Simulation summary

Formula, Symmetry, System, Method, Remark, Result
pair of neutral C and Si atoms in vacuum, -, "zero of energy at infinitely separated atoms, lowest electronic state obtained", scalar-relativistic PBE0, not checked against measurements, interaction energy at a separation of 1.3 Å 0.664 eV; interaction energy at a separation of 1.4 Å -1.890 eV; interaction energy at a separation of 1.5 Å -3.466 eV
an adatom of Cl on free-standing monolayer 1T-ZrSe2, -, -, dielectric-dependent range-separated hybrid r2SCAN, depends on the cell's size; one charge is never the lowest in HSE06 (negative U); such values missed their lab check, (+1/0) thermodynamic transition level above the valence band edge 0.65 eV; (+1/0) thermodynamic transition level below the conduction band edge 1.18 eV; defect level ε(+1/0) with respect to the vacuum level -5.85 eV
O vacancy paired with La replacing Hf at a head-to-tail 90° domain wall parallel to (011) in the ferroelectric o-phase (Pca21) of HfO2, -, "a twin that exchanges b and c, by the operation (a,c,b), charge +1, defect at (0, 0, 0) and (0.25, -0.25, -0.25) of the non-polar parent's cell, 3-fold O site, one defect per 74 Å² of wall, wall moving with oxygen staying in its cation tetrahedron", HSE06 on r2SCAN+rVV10 geometries, not checked against measurements, intrinsic domain-wall motion barrier (no defect) for the same wall area 0.060 eV
aqueous [In(C3H3O4)(H2O)5]²⁺, -, "octahedral, singlet, ligand bound by 1 carboxyl O, protonated at carboxyl O; ligand, in any protonation state: malonate", ωB97M-V/SMD//B3LYP-D4 with no outer waters, -, In-O(carboxyl) bond order (Wiberg) 0.41; lowest In–O(H2O) WBI 0.31; greatest In–Ow Wiberg index among the water ligands 0.33
4H-silicon carbide, -, "Fe incorporated on the Si sublattice (Fe_Si), 4H polytype, charge -1, spin 5/2, on the hexagonal site of Si, about C3v symmetry, nucleus: C with 4 Si at 1.87 to 1.89 Å, 4.77 Å from the atom with the most spin, mean of 6 alike", HSE, -, smallest-magnitude principal component of the carbon-13 HFC tensor 1.25 MHz; ¹³C hyperfine principal value A2 (intermediate in magnitude) 1.27 MHz; ¹³C hyperfine principal value Azz (largest in magnitude) 2.66 MHz; core spin-polarisation contribution to the ¹³C Fermi contact term -0.31 MHz
gaseous YH(vinyl)2, -, name: hydridodivinylyttrium, ωB97M-V without VV10//ωB97X-D3(BJ), not checked against measurements, static electronic polarizability (αxx + αyy + αzz)/3 13.6 Å³
La-doped tetragonal (P42/nmc) Hf0.75Zr0.25O2 with La on 6.25% of cation sites and compensating vacancies on 1.56% of O sites, -, "fully relaxed, single Hf23Zr7La2O63 SQS", HSE, "not checked against measurements; the tetragonal cell is distorted, and is tetragonal only on average; the cell is held, and may deform if free", average ion-clamped dielectric constant ε∞ 4.47
aqueous reaction of HF2⁻ with [Al(OH)3-OSi(OH)3]⁻ (a cluster representing a silicate of Al) that breaks the Al–O bond, -, "3 additional explicit water molecules, 1 M etchant, pathway in which the metal first binds the incoming group", r2SCAN-D4/SMD//B3LYP-D4, "this method missed its lab check; the change with temperature is unreliable; continuum solvation is poor at so high a charge; the metal has fewer neighbors than in many solids, so may react far more easily than its film; the metal may hold too few waters; ωB97M-V's barriers on metals are below measured ones; forms with a further bridge, which can be much lower, were left out", log10 of the reaction rate per bond in 1/s from the Eyring equation at 80 °C with 1 M etchant 5.7
an adlayer of atomic Cl on Al-terminated RuAl(100), -, 1.07 nm² cell, rev-vdW-DF2, "not checked against measurements; a forced packing, past saturation", "E_form per adsorbate (mean, 14.9 nm⁻², Cl2(g) reference) -1.20 eV"
amorphous In-Ga-Zn-O (In:Ga:Zn = 1:3:2), -, "Zn atom (bonded to 5 O; to 4 O without the defect; 2.65 Å from the defect) at interstitial H (charge -1; as a hydroxyl; nearest metals Ga at 2.4 Å, Ga at 2.5 Å, Zn at 2.6 Å, Zn at 2.7 Å and In at 2.8 Å)", HSE06 on r2SCAN geometries, "such values missed their lab check; a learned potential made the glass; metals trap two of the electrons, and in HSE06 such forms are almost never as stable as charge +1", ⁶⁷Zn quadrupole coupling constant (C_Q) 17.6 MHz
C, Fd-3m, "Re on C's site, charge -1, no free-carrier scattering, 1e20 defects/cm³", PBEsol (partly with r2SCAN force constants) + T-matrix and Boltzmann transport, "the same calculation in r2SCAN missed its lab check on dopants that give free carriers; from a small supercell, whose images affect the defect strongly", lattice thermal conductivity κL at 300 K in the mass-only approximation for defect scattering 494 W/m·K; LTC at 300 K with the defect modelled solely by changes in interatomic force constants 884 W/m·K
cyclo[CH2CH2CH2CH2CHCH](ads) on Ru(0001), -, -, rev-vdW-DF2, this method missed its lab check, "surface binding energy of the adsorbate, Eb (negative if bound) -1.47 eV; formation energy relative to CH4(g) and H2(g) 3.76 eV"
Ti substituting for Ni at the Σ5 (310)[001] symmetric tilt grain boundary in CsCl-type NiAl, -, "substituting for Ni 1.2 Å from the boundary plane, one solute atom per 0.78 nm²", r²SCAN, not checked against measurements, energy of the segregated solute minus that of the solute on a substitutional site in bulk NiAl -1.48 eV
an O vacancy with added S near the interface of amorphous Al2O3 on amorphous InGaZnO4, -, 0.4 Å into the amorphous Al2O3 from interface 2, r²SCAN, one site in one model; shallow levels aren't counted; includes a wider rearrangement of the stack, stable charge state across the a-InGaZnO4 band gap 2 e
amorphous InGaZnO4 of low density (5.53 g/cm³), -, "Zn atom (bonded to 4 O at 1.96 to 2.10 Å), defect-free, quenched sample 2", LAK on r2SCAN geometries, such values missed their lab check; a learned potential made the glass, ⁶⁷Zn quadrupole coupling constant (C_Q) -21.4 MHz
structural model 2 of SiO2 on (001)-oriented Si, -, "interstitial H (charge -1; 2.5 Å into the Si from the interface; nearest its centre are H at 0.0 Å, Si at 1.6 Å and O at 2.3 Å) in a stack", PBEsol on HSE06 geometries, atoms' shifts narrowly missed their lab check; one small model of the interface, "initial-state contribution to the defect-induced Si 2p binding-energy shift of an atom 3.9 Å from the defect's center -0.31 eV; change in Si 2p binding energy on introducing the defect (initial-state model, single atom, lower in value of 2 kinds of site 4.0 Å from the defect centre) -0.47 eV; defect-induced initial-state Si 2p binding-energy shift for one atom 4.0 Å from the defect center (higher-valued of 2 site types at that distance) -0.28 eV; initial-state contribution to the defect-induced O 1s binding-energy shift of an atom 4.0 Å from the defect's center -0.26 eV"